formula & symmetry & system & functional & remark & work function [eV] \\
\hline
Al5 Mo1 Ru6 (001) & #71 & 6.3 Å thick & r2SCAN+D3(BJ) & - & 4.71 \\
Ag4 Cu1 In1 (110) & #123 & 8.4 Å thick & DFT-r2SCAN & - & 4.28 \\
Ag8 In1 (100) & #139 & 8.7 Å thick & r2SCAN+D3(BJ)-ATM & - & 4.20 \\
Mo1 Ni2 Zn1 & - & film, in (110) orientation,, about 7 Å thick, with chromium in place of the outermost molybdenum & DFT-r2SCAN & - & 4.51 \\
Al1 Nb2 V3 (10$\bar{1}$0) & #194 & 4.2 Å thick & DFT-r2SCAN & - & 3.57 \\
CaLa5Au6 & Immm & (100) surface, 7.9 Å film & optB88-vdW & - & 2.40 \\
Si6 Ta1 V2 (001) & #21 & 12.8 Å thick & DFT (LDA) & - & 4.32 \\
SrRhZn & P4/nmm & (100) surface, 6.7 Å film & DFT-r2SCAN & - & 3.21 \\
K2PdS2 & - & (100) film, about 9 Å thick, with Na for the outermost K & DFT-HSE06 & doubtful: this k-mesh is coarse for a metal & 3.18 \\
Cu1 Ge1 Sr1 (100) & #109 & 8.6 Å thick & DFT-r2SCAN & - & 3.14 \\
Mg1 Si1 Sr1 (100) & #62 & 11.6 Å thick & DFT-r2SCAN & - & 4.21 \\
Au2Ag6Sb & Immm & (010) surface, 8.7 Å film & r2SCAN+rVV10 & - & 4.19 \\